Simulation summary

Calculations on Sc$_{3}$Ga$_{5}$O$_{12}$ (space group Ia$\bar{3}$d) (at 300 kelvin) with r²SCAN yield a frequency below which phonons contribute 50% of κ$_{L}$ in 100 nm grains of 59 1/cm and a frequency below which phonons contribute 90% of κ$_{L}$ in 100 nm grains of 231 1/cm.
Calculations on the Mössbauer signal from 193Ir nuclei in Mg$_{2}$Ir$_{6}$B (space group Fm$\bar{3}$m) with r²SCAN yield an Ir quadrupole splitting of -2.86 mm/s, a principal component of the electric field gradient at the iridium site of -18.6 ×10²¹ V/m² and a quadrupole asymmetry parameter for iridium of 0.00.
Calculations on the Ti$_{2}$CCl$_{2}$/Bi$_{2}$Se$_{3}$ monolayer contact with r2SCAN+rVV10 with HSE06 band edges (remark: this method failed a lab check: a barrier's change between two contacts, against spectra) yield an electron Schottky barrier of -0.722 eV.
Calculations on Mn(SO$_{4}$)$_{2}$ (space group P$\bar{1}$) with r2SCAN+U+rVV10 yield a mean Mn Bader volume of 6.7 Å3, a mean S Bader volume of 3.6 Å3 and a mean O Bader volume of 14.2 Å3.